Simulation summary

formula, symmetry, system, theory, result, measured
tetragonal NaLi3Te2, "P-4m2, no. 115", -, WC, calculated VBM–CBM gap 2.70 eV, -
tetragonal Pd2PtSn, "P4/mmm, no. 123", -4.5% biaxial strain parallel to (001), GGA-PBEsol, V/N 15.2 Å3/atom, -
ScB4N5, I-4m2, -, MS-PBEl, average DOS within approximately ±0.2 eV of the Fermi level 0.147 states/eV per atom, -
tetragonal Mn3FeNi2, "P4/mmm, no. 123", +3% biaxial strain parallel to (110), LDA, total magnetic moment per atom 1.98 μB/atom, -
tetragonal scheelite bismuth orthovanadate, -, "(001)-plane biaxial strain: +2%, cell clamped out of plane", r²SCAN, softest optical mode frequency at q = 0 (negative if unstable) -37.05 cm^-1; average high-frequency dielectric constant 6.361; zero-frequency electronic refractive index (directional average) 2.522; linear birefringence (e-ray index minus o-ray index) -0.185, "unstrained BiVO4 (phase not stated): refractive index 2.45 (single crystal, at 670 nm, mean refractive index)"
tetragonal CdSb2, "I4_122, no. 98", -, HSE12s, softest optical mode frequency at q = 0 (negative if unstable) 39.87 cm^-1, -
ScGa5N6, P-4m2, -, PET-OMat-S (machine-learned potential), C44 90.72 GPa; VRH Poisson's ratio 0.281; polycrystalline P-wave velocity 7.027 km s⁻¹; polycrystalline shear wave velocity 3.879 km s⁻¹; Debye temperature (elastic) 558.5 K, -
tetragonal Ti3Mo2Cu, "P4/mmm, no. 123", -, r²SCAN, softest optical mode frequency at q = 0 (negative if unstable) 68.39 cm^-1, -